Relaxed structures from a DFT study of Na on Ga's site in Ga7AlAs8 (F-43m)

They can include metastable forms and reference structures, such as a clean host or a free molecule. Learned potentials proposed many of the starting structures, and made any amorphous part.

A periodic cell (Al4As32Ga27Na, charge -2), relaxed in r2SCAN with forces of up to 0.15 eV/Å left:
64
Lattice="0 11.3396 0 -11.3396 0 0 0 0 11.3396" pbc="T T T"
Ga -2.859 2.856 0.038
Al -0.007 5.66 0.002
Ga -8.486 8.484 0.036
Al -5.679 11.333 0.002
Na -0.035 11.306 0.052
As -7.102 1.418 1.413
As -9.921 4.238 1.413
As -4.276 4.284 1.419
As -7.059 7.065 1.418
As -1.407 7.115 1.401
As -4.225 9.932 1.401
As -1.495 1.524 1.486
As -9.816 9.848 1.486
Ga -2.84 0.062 2.833
Ga -5.672 2.828 2.825
Ga -0.044 2.855 2.85
Ga -8.512 5.667 2.826
Ga -2.821 5.692 2.818
Ga -11.277 8.5 2.833
Ga -5.648 8.517 2.816
Ga -8.483 11.295 2.851
As -9.933 1.406 4.24
As -7.092 4.248 4.248
As -1.407 9.933 4.219
As -4.283 1.412 4.277
As -1.423 4.283 4.271
As -9.927 7.057 4.277
As -4.256 7.084 4.252
As -7.055 9.916 4.271
Ga -2.823 8.519 5.643
Ga -5.678 0.002 5.678
Ga -8.516 2.825 5.662
Ga -2.832 2.829 5.665
Ga -11.338 5.661 5.677
Al -5.675 5.664 5.67
Ga -8.511 8.508 5.665
Al -0.006 11.333 5.672
As -7.08 1.415 7.075
As -1.418 1.418 7.094
As -4.252 4.249 7.087
As -9.925 4.26 7.076
As -7.091 7.087 7.086
As -1.425 7.067 7.054
As -9.922 9.921 7.094
As -4.272 9.917 7.056
Ga -8.511 0.047 8.504
Ga -11.292 2.828 8.505
Ga -5.667 2.825 8.51
Ga -8.515 5.673 8.51
Ga -2.831 5.668 8.508
Ga -5.672 8.509 8.507
Ga -0.044 8.486 8.481
Ga -2.851 11.297 8.484
As -1.479 9.859 9.821
As -4.248 1.405 9.929
As -9.885 1.454 9.88
As -1.419 4.238 9.918
As -7.078 4.261 9.919
As -9.935 7.092 9.929
As -4.281 7.06 9.922
As -7.101 9.922 9.917
Ga -8.509 2.83 11.283
Ga -5.68 5.662 11.333
Ga -2.835 8.505 11.268

A periodic cell (Al4As32Ga27Na, charge -1, atomic moments summing to 0.6 μB), relaxed in r2SCAN with forces of up to 0.19 eV/Å left:
64
Lattice="0 11.3396 0 -11.3396 0 0 0 0 11.3396" pbc="T T T"
Al -5.665 0.006 0.003
Ga -5.712 5.631 0.007
Al -11.333 5.674 0.004
Ga -2.898 8.44 0.012
Ga -2.827 2.887 0.057
Ga -8.455 8.515 0.057
As -7.074 1.435 1.419
As -9.903 4.265 1.42
As -4.266 4.295 1.431
As -7.047 7.077 1.432
As -1.384 7.116 1.421
As -9.834 9.902 1.444
As -4.222 9.956 1.421
As -1.444 1.516 1.454
Ga -2.811 0.097 2.84
Ga -5.66 2.85 2.84
Ga -0.002 2.859 2.836
Ga -8.489 5.68 2.841
Ga -2.817 5.705 2.831
Ga -11.242 8.53 2.837
Ga -5.633 8.522 2.832
Ga -8.484 11.333 2.831
As -9.907 1.431 4.246
As -1.389 9.951 4.222
As -4.274 1.429 4.285
As -7.077 4.262 4.262
As -1.414 4.273 4.253
As -9.911 7.067 4.284
As -4.238 7.101 4.264
As -7.067 9.925 4.25
Ga -2.8 8.54 5.64
Al -11.328 0.011 5.657
Ga -5.7 0.019 5.669
Ga -8.496 2.844 5.676
Ga -2.827 2.851 5.669
Ga -11.321 5.643 5.67
Al -5.66 5.68 5.676
Ga -8.487 8.512 5.668
As -1.411 7.066 7.047
As -4.277 9.93 7.044
As -7.086 1.425 7.098
As -1.383 1.448 7.076
As -9.915 4.255 7.097
As -4.249 4.26 7.091
As -7.079 7.091 7.092
As -9.888 9.956 7.076
Ga -2.884 0.078 8.431
Ga -11.256 8.456 8.434
Ga -5.665 2.842 8.514
Ga -8.496 5.672 8.514
Ga -2.82 5.671 8.507
Ga -5.667 8.519 8.507
Ga -8.52 0.072 8.556
Ga -11.267 2.819 8.555
As -1.751 9.585 9.54
As -7.111 4.226 9.933
As -1.405 4.265 9.924
As -4.309 7.029 9.923
As -7.075 9.934 9.923
As -9.99 1.35 9.99
As -4.24 1.445 9.952
As -9.891 7.097 9.952
Ga -8.552 2.787 11.305
Na -0.372 10.985 11.281

A periodic cell (Al4As32Ga27Na, charge -2), relaxed in r2SCAN with forces of up to 0.16 eV/Å left:
64
Lattice="0 11.3396 0 -11.3396 0 0 0 0 11.3396" pbc="T T T"
Al -11.306 5.661 0.007
Ga -5.673 5.66 0.007
Ga -8.515 8.502 0.001
Ga -2.828 8.506 0
Al -5.678 11.338 0.006
As -1.469 1.37 1.326
As -9.855 4.323 1.346
As -7.095 1.42 1.413
As -4.232 4.252 1.416
As -7.073 7.103 1.42
As -1.419 7.078 1.416
As -9.923 9.941 1.414
As -4.271 9.904 1.411
Ga -2.83 0.007 2.762
Ga -5.667 2.838 2.831
Ga -8.503 5.673 2.788
Ga -11.333 8.504 2.83
Ga -5.662 8.501 2.826
Na -11.307 2.795 2.868
Ga -2.85 5.694 2.884
Ga -8.482 11.328 2.875
As -4.223 1.428 4.241
As -7.095 4.256 4.248
As -7.052 9.9 4.246
As -1.406 9.951 4.232
As -1.466 4.34 4.295
As -9.923 7.073 4.255
As -4.282 7.109 4.263
As -9.815 1.311 4.356
Ga -2.821 8.524 5.645
Ga -5.653 0.017 5.651
Ga -8.484 2.794 5.678
Ga -2.829 2.906 5.66
Al -5.677 5.662 5.67
Ga -0.054 5.689 5.683
Ga -8.507 8.509 5.66
Al -11.29 11.325 5.682
As -7.053 1.422 7.106
As -1.406 1.435 7.056
As -9.923 4.255 7.067
As -4.27 4.257 7.103
As -7.091 7.088 7.085
As -1.422 7.124 7.107
As -9.922 9.898 7.11
As -4.243 9.931 7.076
Ga -8.507 0.009 8.499
Ga -2.82 0.022 8.484
Ga -11.333 2.838 8.503
Ga -5.663 2.842 8.506
Ga -8.514 5.667 8.506
Ga -2.829 5.668 8.502
Ga -11.324 8.496 8.51
Ga -5.664 8.509 8.498
As -9.923 1.413 9.936
As -4.283 1.404 9.897
As -7.074 4.247 9.906
As -1.419 4.251 9.93
As -9.937 7.085 9.922
As -4.255 7.082 9.927
As -7.091 9.922 9.921
As -1.421 9.899 9.883
Ga -2.852 2.784 11.313
Ga -8.504 2.88 11.337
Ga -0.054 11.324 11.317

A periodic cell (Al4As32Ga27Na), relaxed in r2SCAN with forces of up to 0.11 eV/Å left:
64
Lattice="0 11.3396 0 -11.3396 0 0 0 0 11.3396" pbc="T T T"
Ga -0.06 0.061 0.002
Ga -2.777 2.781 0.004
Ga -8.553 2.902 0.011
Al -11.294 5.626 0.022
As -7.059 1.455 1.366
As -4.25 4.249 1.37
As -7.074 7.107 1.415
As -1.392 7.119 1.375
As -9.935 9.927 1.367
As -4.261 9.922 1.402
As -1.355 1.482 1.478
As -9.973 4.211 1.458
Ga -2.811 0.031 2.74
Ga -8.533 5.655 2.74
Ga -2.87 5.733 2.726
Ga -8.456 11.323 2.705
Ga -5.657 2.852 2.825
Ga -11.33 8.525 2.827
Ga -5.662 8.516 2.809
Na -11.252 2.817 3.391
As -4.239 1.427 4.224
As -7.086 4.271 4.217
As -9.913 7.094 4.225
As -1.416 9.945 4.221
As -4.268 7.11 4.266
As -7.075 9.924 4.262
As -1.686 4.534 4.444
As -9.575 1.069 4.527
Ga -5.652 0.029 5.648
Ga -2.811 8.525 5.642
Ga -8.403 2.833 5.694
Ga -2.9 2.858 5.693
Al -5.678 5.657 5.658
Ga -0.013 5.755 5.688
Ga -8.515 8.503 5.66
Al -11.337 11.261 5.712
As -1.405 1.44 7.05
As -9.924 4.251 7.042
As -4.301 4.261 7.139
As -7.083 7.091 7.069
As -1.424 7.151 7.143
As -9.918 9.869 7.145
As -4.249 9.928 7.063
As -7.015 1.418 7.154
Ga -8.505 0.007 8.502
Ga -2.829 0.014 8.461
Ga -11.333 2.847 8.489
Ga -8.507 5.673 8.478
Ga -2.83 5.67 8.503
Ga -5.667 8.513 8.482
Ga -5.652 2.843 8.585
Ga -11.328 8.504 8.582
As -9.925 1.43 9.916
As -4.218 1.399 9.931
As -7.105 4.266 9.923
As -1.41 4.255 9.916
As -9.918 7.057 9.934
As -4.256 7.097 9.91
As -7.085 9.922 9.909
As -1.431 9.96 9.918
Ga -5.683 5.683 11.316
Ga -8.499 8.494 11.312
Ga -2.839 8.524 11.313
Al -5.663 11.334 11.316

A periodic cell (Al4As32Ga27Na, charge -1, atomic moments summing to 0.6 μB), relaxed in r2SCAN with forces of up to 0.11 eV/Å left:
64
Lattice="0 11.3396 0 -11.3396 0 0 0 0 11.3396" pbc="T T T"
Al -5.681 0.012 0
Ga -8.54 2.923 0.004
Al -11.314 5.649 0.036
As -1.441 1.412 1.362
As -7.085 1.462 1.393
As -9.945 4.256 1.432
As -4.239 4.279 1.407
As -7.081 7.11 1.415
As -1.421 7.105 1.408
As -9.945 9.95 1.395
As -4.281 9.918 1.41
Ga -2.839 0.031 2.753
Ga -5.656 2.857 2.827
Ga -8.539 5.683 2.763
Ga -11.337 8.519 2.832
Ga -5.647 8.484 2.825
Ga -8.434 11.305 2.779
Ga -2.82 5.688 2.859
Na -11.133 2.544 3.117
As -4.227 1.448 4.236
As -7.083 4.294 4.222
As -1.426 9.955 4.227
As -1.425 4.311 4.264
As -9.926 7.101 4.25
As -4.253 7.097 4.265
As -7.039 9.899 4.25
As -9.556 1.062 4.627
Ga -5.649 0.039 5.644
Ga -2.833 2.933 5.649
Ga -8.439 2.915 5.716
Al -5.68 5.687 5.674
Ga -0.067 5.713 5.659
Ga -8.511 8.518 5.662
Ga -2.835 8.538 5.656
Al -0.034 11.272 5.754
As -7.045 1.433 7.118
As -1.427 1.457 7.07
As -9.945 4.293 7.079
As -4.276 4.276 7.102
As -7.094 7.104 7.089
As -1.432 7.13 7.101
As -9.924 9.879 7.146
As -4.256 9.949 7.078
Ga -8.512 0.024 8.509
Ga -2.833 0.029 8.489
Ga -11.338 2.851 8.505
Ga -5.649 2.862 8.531
Ga -8.512 5.69 8.511
Ga -2.839 5.689 8.5
Ga -5.671 8.526 8.498
Ga -0.001 8.475 8.543
As -9.927 1.436 9.926
As -4.259 1.421 9.923
As -7.08 4.267 9.914
As -1.421 4.277 9.92
As -4.259 7.105 9.921
As -7.093 9.937 9.919
As -1.429 9.916 9.891
As -9.934 7.076 9.951
Ga -0.069 0.022 11.309
Ga -2.827 2.83 11.332
Ga -5.675 5.687 11.337
Ga -8.512 8.517 11.336
Ga -2.839 8.524 11.336

A periodic cell (Al4As32Ga27Na, charge -1, atomic moments summing to 0.6 μB), relaxed in r2SCAN with forces of up to 0.11 eV/Å left:
64
Lattice="0 11.3396 0 -11.3396 0 0 0 0 11.3396" pbc="T T T"
Ga -8.525 2.902 0.02
Al -11.294 5.647 0.031
Al -5.691 11.336 0.008
As -1.752 1.103 1.079
As -7.103 1.418 1.409
As -9.951 4.231 1.428
As -4.256 4.272 1.432
As -7.112 7.063 1.414
As -1.423 7.079 1.41
As -9.91 9.93 1.428
As -4.32 9.856 1.411
Na -0.198 2.487 2.708
Ga -5.685 2.829 2.823
Ga -8.549 5.634 2.788
Ga -5.698 8.442 2.835
Ga -0.004 8.497 2.822
Ga -2.831 5.69 2.891
Ga -8.47 11.331 2.885
Ga -2.919 11.264 2.85
As -7.095 4.258 4.243
As -1.434 4.279 4.24
As -9.926 7.081 4.248
As -9.827 1.322 4.339
As -4.251 1.433 4.253
As -4.275 7.09 4.27
As -7.055 9.882 4.25
As -1.404 9.931 4.25
Ga -0.039 5.657 5.642
Ga -5.665 0 5.658
Ga -8.5 2.821 5.659
Ga -2.823 2.911 5.656
Al -5.685 5.662 5.673
Ga -8.509 8.502 5.664
Ga -2.836 8.515 5.657
Al -11.283 11.324 5.686
As -7.081 1.41 7.085
As -1.409 1.425 7.052
As -9.923 4.258 7.067
As -4.278 4.253 7.099
As -7.094 7.085 7.086
As -1.43 7.082 7.071
As -9.928 9.882 7.115
As -4.252 9.927 7.084
Ga -2.819 0.02 8.477
Ga -5.687 2.835 8.489
Ga 0 2.83 8.481
Ga -8.511 5.668 8.503
Ga -2.842 5.67 8.495
Ga -11.328 8.448 8.49
Ga -5.674 8.506 8.498
Ga -8.509 11.335 8.496
As -9.913 1.431 9.913
As -4.292 1.398 9.888
As -7.085 4.244 9.905
As -1.4 4.268 9.906
As -9.932 7.069 9.927
As -4.263 7.081 9.919
As -7.095 9.917 9.92
As -1.427 9.87 9.863
Ga -2.897 2.895 11.266
Ga -5.685 5.664 11.335
Ga -8.513 8.495 11.335
Ga -2.837 8.495 11.338
Ga -11.308 11.276 11.26

A periodic cell (Al4As32Ga27Na, charge -2), relaxed in r2SCAN with forces of up to 0.25 eV/Å left:
64
Lattice="0 11.3396 0 -11.3396 0 0 0 0 11.3396" pbc="T T T"
As -1.457 1.373 1.313
As -9.828 4.342 1.335
As -7.067 1.435 1.398
As -4.208 4.272 1.397
As -7.036 7.119 1.402
As -1.393 7.096 1.401
As -4.249 9.911 1.397
As -9.893 9.962 1.399
Ga -2.813 0.02 2.749
Ga -5.64 2.858 2.812
Ga -8.472 5.691 2.767
Ga -11.309 8.53 2.812
Ga -5.621 8.499 2.821
Na -11.221 2.735 2.939
Ga -2.809 5.698 2.865
Ga -8.433 11.331 2.855
As -4.207 1.447 4.225
As -7.066 4.272 4.237
As -9.895 7.1 4.227
As -4.238 7.114 4.247
As -7.007 9.895 4.234
As -1.383 9.961 4.229
As -1.45 4.351 4.293
As -9.717 1.252 4.422
Ga -5.625 0.029 5.639
Ga -2.807 2.918 5.65
Ga -8.482 8.521 5.647
Ga -2.793 8.533 5.641
Ga -8.433 2.817 5.683
Al -5.643 5.677 5.654
Ga -0.02 5.703 5.652
Al -11.269 11.317 5.69
As -7.004 1.437 7.114
As -1.383 1.442 7.05
As -9.891 4.272 7.051
As -4.244 4.272 7.098
As -7.059 7.098 7.068
As -1.386 7.128 7.092
As -9.9 9.89 7.123
As -4.216 9.945 7.065
Ga -8.482 0.028 8.49
Ga -2.794 0.03 8.478
Ga -11.309 2.859 8.48
Ga -5.62 2.851 8.51
Ga -8.482 5.684 8.488
Ga -2.799 5.688 8.485
Ga -11.299 8.493 8.513
Ga -5.645 8.529 8.482
As -9.897 1.446 9.913
As -4.239 1.425 9.896
As -7.035 4.271 9.891
As -1.392 4.271 9.914
As -9.899 7.098 9.915
As -4.223 7.108 9.902
As -7.06 9.944 9.912
As -1.388 9.913 9.879
Al -5.645 0.018 11.332
Ga -0.026 0.014 11.305
Ga -2.81 2.806 11.311
Ga -8.475 2.909 11.319
Al -11.281 5.675 11.334
Ga -5.638 5.687 11.325
Ga -8.481 8.524 11.328
Ga -2.801 8.525 11.324

A periodic cell (Al4As32Ga27Na, charge -2), relaxed in r2SCAN with forces of up to 0.12 eV/Å left:
64
Lattice="0 11.3396 0 -11.3396 0 0 0 0 11.3396" pbc="T T T"
Al -5.674 0.006 0.017
Ga -8.505 2.894 0.005
Al -11.309 5.67 0.014
Ga -5.668 5.671 0.011
Ga -8.511 8.508 0.009
Ga -2.828 8.515 0.008
As -1.473 1.375 1.341
As -9.848 4.344 1.34
As -7.095 1.427 1.421
As -4.235 4.261 1.425
As -7.066 7.11 1.43
As -1.417 7.088 1.427
As -9.918 9.948 1.42
As -4.27 9.909 1.425
Ga -2.827 0.017 2.773
Ga -5.668 2.847 2.836
Ga -8.504 5.68 2.79
Ga -11.331 8.518 2.836
Ga -5.654 8.501 2.843
Na -11.253 2.776 2.905
Ga -2.839 5.692 2.891
Ga -8.476 11.333 2.881
As -4.229 1.435 4.248
As -1.407 9.953 4.246
As -7.094 4.264 4.257
As -1.472 4.342 4.309
As -9.921 7.086 4.258
As -4.272 7.108 4.272
As -7.047 9.903 4.253
As -9.782 1.281 4.403
Ga -5.654 0.023 5.662
Ga -8.477 2.803 5.689
Ga -2.827 2.908 5.667
Al -5.675 5.668 5.68
Ga -0.049 5.689 5.677
Ga -8.508 8.518 5.668
Ga -2.819 8.526 5.658
Al -11.293 11.327 5.696
As -7.048 1.432 7.121
As -1.406 1.438 7.071
As -9.918 4.263 7.077
As -4.27 4.258 7.114
As -7.09 7.094 7.092
As -1.414 7.121 7.112
As -9.928 9.9 7.126
As -4.242 9.939 7.086
Ga -8.507 0.015 8.508
Ga -2.818 0.025 8.498
Ga -11.331 2.847 8.507
Ga -5.654 2.841 8.522
Ga -8.511 5.677 8.514
Ga -2.829 5.675 8.509
Ga -11.326 8.498 8.523
Ga -5.669 8.521 8.504
As -9.921 1.426 9.939
As -4.271 1.413 9.915
As -7.069 4.253 9.912
As -1.418 4.258 9.936
As -9.936 7.093 9.931
As -4.254 7.096 9.929
As -7.09 9.932 9.933
As -1.412 9.91 9.901
Ga -0.05 0.006 11.334
Ga -2.84 2.795 11.333

A periodic cell (Al8As64Ga55Na, charge -1, atomic moments summing to 0.6 μB), relaxed in r2SCAN:
128
Lattice="-11.3396 0 11.3396 0 11.3396 11.3396 -11.3396 11.3396 0" pbc="T T T"
Ga -0.048 0.025 0.03
Ga -8.512 8.511 0.007
As -1.41 1.421 1.435
As -4.247 4.225 1.402
As -7.084 7.083 1.411
As -9.923 9.937 1.413
Ga -5.661 2.826 2.84
Ga -8.501 5.666 2.833
Ga -11.337 8.522 2.835
Ga -8.516 11.344 2.875
As -4.246 1.384 4.234
As -9.922 7.085 4.247
As -4.288 7.125 4.243
As -7.078 9.92 4.249
As -7.081 4.246 4.252
As -12.751 9.935 4.253
As -9.89 12.713 4.28
As -1.695 4.515 4.519
Ga -8.498 14.097 5.649
Ga -8.496 2.828 5.672
Ga -11.334 5.671 5.674
Al -5.669 5.673 5.658
Ga -14.159 8.505 5.657
Ga -8.498 8.505 5.664
Al -11.272 11.329 5.65
Ga -14.217 14.12 5.71
As -7.083 1.405 7.092
As -9.917 4.246 7.087
As -4.278 4.251 7.099
As -12.758 7.082 7.091
As -7.079 7.085 7.078
As -1.411 7.124 7.125
As -15.589 9.91 7.085
As -9.918 9.907 7.09
As -4.242 9.922 7.082
As -12.734 12.727 7.075
As -7.059 12.757 7.103
As -9.907 15.565 7.075
Ga -11.332 2.833 8.523
Ga -14.161 5.646 8.515
Ga -8.495 5.671 8.498
Ga -11.325 8.505 8.492
Ga -5.66 8.501 8.498
Ga -19.849 11.336 8.517
Ga -14.168 11.334 8.496
Ga -8.49 11.328 8.491
Ga -2.829 11.336 8.512
Ga -17.01 14.163 8.51
Ga -11.341 14.167 8.493
Ga -14.164 16.995 8.499
Ga -8.507 16.995 8.496
As -9.921 1.408 9.937
As -12.75 4.241 9.943
As -7.067 4.251 9.905
As -15.59 7.077 9.919
As -9.913 7.11 9.89
As -4.236 7.082 9.913
As -18.421 9.918 9.927
As -12.755 9.911 9.914
As -7.074 9.921 9.919
As -1.406 9.922 9.926
As -15.59 12.744 9.918
As -9.917 12.746 9.911
As -4.257 12.754 9.91
As -12.744 15.587 9.924
As -7.084 15.585 9.918
As -9.913 18.423 9.919
Ga -8.496 2.849 11.334
Al -11.29 5.679 11.309
Ga -14.171 8.495 11.339
Ga -8.488 8.495 11.328
Ga -2.829 8.507 11.336
Al -17.018 11.348 11.344
Ga -11.334 11.328 11.331
Al -5.656 11.335 11.332
Ga -2.807 14.096 11.349
Ga -14.171 14.166 11.331
Ga -8.499 14.161 11.336
Ga -16.997 17.009 11.331
Al -11.334 17.015 11.338
Ga -5.665 16.995 11.341
As -9.819 4.353 12.645
As -12.743 7.073 12.743
As -15.596 9.921 12.742
As -9.919 15.587 12.749
As -7.045 7.109 12.754
As -9.916 9.909 12.751
As -4.258 9.911 12.751
As -18.439 12.749 12.76
As -12.751 12.748 12.752
As -7.079 12.745 12.755
As -15.585 15.586 12.751
As -12.749 18.427 12.757
Ga -14.234 5.715 14.143
Ga -8.469 5.665 14.122
Ga -2.805 11.334 14.105
Ga -17.025 8.525 14.166
Ga -11.336 8.488 14.174
Ga -14.174 11.327 14.17
Ga -8.496 11.327 14.171
Ga -17.02 14.173 14.167
Ga -11.331 14.168 14.174
Ga -14.17 17.01 14.17
Ga -16.987 19.849 14.17
Na -11.401 3.1 14.343
As -9.905 7.069 15.578
As -12.746 9.918 15.591
As -7.081 9.909 15.594
As -9.913 12.746 15.591
As -15.587 12.755 15.583
As -18.433 15.58 15.593
As -12.751 15.588 15.591
As -15.588 18.421 15.595
Ga -14.17 8.502 17.003
Ga -17.005 11.338 17.008
Al -11.336 11.339 17.013
Ga -14.171 14.168 17.014
Al -17.012 16.996 16.996
Ga -19.845 19.832 17.009
Ga -17.006 22.67 17.007
Ga -22.657 17.05 17.062
As -9.917 9.922 18.424
As -12.748 12.754 18.432
As -15.592 15.593 18.422
As -18.423 18.413 18.422
Ga -16.993 14.166 19.847
Ga -17.012 19.835 19.844
Ga -22.667 19.865 19.864

A periodic cell (Al8As64Ga55Na, charge -2), relaxed in r2SCAN:
128
Lattice="-11.3396 0 11.3396 0 11.3396 11.3396 -11.3396 11.3396 0" pbc="T T T"
Ga -5.659 5.658 0.011
Ga -8.512 8.514 0.007
As -1.474 1.354 1.363
As -4.232 4.25 1.421
As -7.084 7.087 1.415
As -9.923 9.942 1.414
Ga -5.653 2.837 2.837
Ga -8.502 5.671 2.836
Ga -11.339 8.527 2.834
Ga -2.836 5.67 2.892
Ga -8.488 11.328 2.876
As -9.922 7.094 4.25
As -7.061 9.899 4.246
As -4.233 1.419 4.251
As -7.08 4.257 4.255
As -1.482 4.309 4.316
As -4.269 7.103 4.254
As -12.755 9.943 4.25
As -9.804 12.63 4.372
Ga -5.66 0.011 5.658
Ga -8.501 2.841 5.669
Ga -2.844 2.895 5.675
Ga -11.335 5.675 5.672
Al -5.672 5.683 5.675
Ga -0.06 5.675 5.669
Ga -14.161 8.514 5.657
Ga -8.504 8.516 5.674
Ga -2.839 8.503 5.674
Al -11.3 11.334 5.68
Ga -5.678 11.341 5.673
Ga -8.492 14.132 5.675
As -7.087 1.415 7.087
As -9.922 4.253 7.092
As -4.278 4.26 7.102
As -12.759 7.085 7.09
As -7.092 7.091 7.087
As -1.415 7.109 7.109
As -15.59 9.923 7.084
As -9.935 9.906 7.103
As -4.255 9.927 7.087
As -12.76 12.764 7.067
As -7.064 12.765 7.11
As -9.927 15.593 7.064
Ga -8.515 0.006 8.513
Ga -11.339 2.836 8.524
Ga -5.663 2.838 8.501
Ga -14.162 5.653 8.516
Ga -8.501 5.675 8.512
Ga -2.84 5.674 8.501
Ga -17.01 8.504 8.505
Ga -11.329 8.503 8.508
Ga -5.674 8.51 8.505
Ga -14.162 11.35 8.494
Ga -8.502 11.335 8.493
Ga -2.839 11.339 8.512
Ga -11.341 14.177 8.484
Ga -5.659 14.168 8.509
Ga -8.515 16.998 8.493
As -9.921 1.418 9.94
As -12.75 4.249 9.946
As -7.061 4.249 9.9
As -15.589 7.083 9.923
As -9.926 7.104 9.907
As -4.253 7.091 9.922
As -18.423 9.927 9.926
As -12.759 9.919 9.923
As -7.087 9.928 9.925
As -1.413 9.906 9.906
As -15.588 12.754 9.922
As -9.922 12.759 9.913
As -4.265 12.759 9.911
As -12.753 15.596 9.918
As -7.084 15.594 9.921
As -9.919 18.426 9.92
Ga -8.497 2.887 11.332
Al -11.293 5.679 11.335
Ga -5.674 5.678 11.336
Ga -8.499 8.499 11.335
Ga -2.839 8.513 11.337
Ga -11.335 11.339 11.335
Al -5.668 11.343 11.335
Ga -0.055 11.342 11.337
Al -17.014 11.354 11.347
Ga -2.829 14.121 11.344
Ga -14.173 14.181 11.334
Ga -8.503 14.173 11.336
Al -11.345 17.02 11.335
Ga -14.163 8.493 11.353
As -9.837 4.344 12.658
As -15.592 9.924 12.749
As -9.925 15.6 12.748
As -12.755 7.066 12.764
As -7.063 7.109 12.763
As -9.923 9.917 12.756
As -4.274 9.91 12.753
As -18.441 12.759 12.752
As -12.757 12.756 12.756
As -7.082 12.76 12.757
As -15.597 15.592 12.755
As -12.756 18.435 12.757
Ga -8.5 5.671 14.122
Ga -2.838 11.336 14.118
Ga -16.998 8.502 14.179
Ga -11.341 8.488 14.176
Ga -5.663 8.51 14.169
Ga -14.177 11.334 14.178
Ga -8.502 11.339 14.169
Na -22.599 14.154 14.203
Ga -17.03 14.176 14.173
Ga -11.335 14.178 14.172
Ga -14.175 17.014 14.169
As -9.925 7.065 15.588
As -12.754 9.92 15.595
As -7.087 9.921 15.594
As -15.598 12.758 15.589
As -9.922 12.755 15.594
As -18.439 15.596 15.591
As -12.756 15.594 15.593
As -15.59 18.426 15.594
Ga -8.517 8.495 16.999
Al -11.346 11.344 17.011
Ga -14.178 14.172 17.013
Al -17.016 17.004 16.999
As -9.924 9.927 18.42
As -12.756 12.759 18.433
As -15.594 15.598 18.423
As -18.428 18.424 18.423
Ga -11.34 8.509 19.843

A periodic cell (Al8As64Ga55Na, charge -2), relaxed in r2SCAN:
128
Lattice="-11.3396 0 11.3396 0 11.3396 11.3396 -11.3396 11.3396 0" pbc="T T T"
Ga -5.654 5.656 0.014
Ga -8.513 8.515 0.01
As -1.47 1.36 1.368
As -4.229 4.247 1.423
As -7.079 7.089 1.415
As -9.924 9.944 1.414
Ga -5.65 2.835 2.838
Ga -8.499 5.673 2.836
Ga -11.339 8.531 2.837
Ga -5.654 8.495 2.847
Ga -2.835 5.668 2.896
Ga -8.48 11.318 2.878
Na -11.247 14.107 2.908
As -4.227 1.419 4.25
As -7.054 9.89 4.248
As -7.082 4.253 4.255
As -1.477 4.302 4.309
As -9.923 7.093 4.25
As -4.269 7.099 4.258
As -12.755 9.947 4.254
As -9.774 12.601 4.402
Ga -5.657 0.013 5.656
Ga -8.498 2.837 5.674
Ga -2.842 2.898 5.676
Ga -11.338 5.677 5.675
Al -5.673 5.68 5.677
Ga -0.065 5.672 5.668
Ga -14.159 8.515 5.658
Ga -8.505 8.516 5.677
Ga -2.837 8.501 5.673
Al -11.294 11.323 5.691
Ga -5.676 11.34 5.672
Ga -8.483 14.131 5.685
As -7.082 1.412 7.092
As -9.925 4.249 7.091
As -4.282 4.258 7.106
As -12.761 7.088 7.096
As -7.095 7.088 7.09
As -1.416 7.107 7.112
As -15.591 9.923 7.085
As -9.937 9.892 7.116
As -4.252 9.926 7.086
As -12.76 12.76 7.064
As -7.056 12.762 7.118
As -9.927 15.592 7.061
Ga -8.516 0.007 8.516
Ga -11.339 2.833 8.529
Ga -5.665 2.841 8.507
Ga -14.16 5.65 8.519
Ga -8.503 5.67 8.514
Ga -2.837 5.669 8.502
Ga -17.01 8.503 8.506
Ga -11.325 8.491 8.52
Ga -5.673 8.508 8.505
Ga -0.004 8.506 8.503
Ga -14.16 11.35 8.494
Ga -8.502 11.332 8.494
Ga -2.836 11.338 8.513
Ga -11.34 14.173 8.48
Ga -5.654 14.16 8.515
Ga -8.514 16.995 8.492
As -9.922 1.416 9.945
As -7.062 4.248 9.905
As -15.587 7.083 9.924
As -9.923 7.095 9.914
As -4.25 7.089 9.923
As -18.423 9.926 9.927
As -12.76 9.914 9.921
As -7.089 9.926 9.927
As -1.413 9.9 9.905
As -15.591 12.751 9.919
As -9.923 12.758 9.915
As -4.264 12.754 9.914
As -12.748 15.592 9.921
As -7.077 15.594 9.919
As -9.913 18.43 9.916
As -12.75 4.248 9.951
Ga -8.503 2.89 11.34
Al -11.289 5.67 11.345
Ga -5.671 5.675 11.338
Ga -8.5 8.496 11.338
Ga -2.837 8.511 11.341
Ga -11.337 11.336 11.334
Al -5.668 11.341 11.337
Ga -0.061 11.342 11.338
Al -17.016 11.354 11.349
Ga -2.829 14.116 11.345
Ga -14.176 14.179 11.332
Ga -8.5 14.174 11.334
Al -11.34 17.022 11.332
Ga -14.161 8.491 11.356
As -9.859 4.318 12.682
As -15.598 9.918 12.748
As -9.924 15.599 12.749
As -12.755 7.061 12.766
As -7.064 7.104 12.763
As -9.925 9.917 12.759
As -4.278 9.905 12.754
As -18.445 12.756 12.754
As -12.758 12.755 12.756
As -7.085 12.759 12.761
As -15.596 15.588 12.759
As -12.751 18.431 12.761
Ga -8.505 5.663 14.116
Ga -2.837 11.335 14.113
Ga -11.34 8.483 14.177
Ga -5.665 8.504 14.167
Ga -14.179 11.33 14.176
Ga -8.499 11.334 14.173
Ga -17.034 14.174 14.176
Ga -11.335 14.176 14.173
Ga -14.178 17.016 14.172
As -9.925 7.059 15.589
As -12.75 9.922 15.595
As -7.081 9.916 15.597
As -15.594 12.759 15.589
As -9.919 12.755 15.593
As -18.441 15.596 15.594
As -12.757 15.593 15.594
As -15.593 18.429 15.598
Ga -8.518 8.492 16.997
Al -11.34 11.341 17.014
Ga -14.18 14.175 17.018
Al -17.018 17.004 17
As -9.92 9.921 18.425
As -12.754 12.758 18.431
As -15.6 15.598 18.43
As -18.428 18.424 18.424
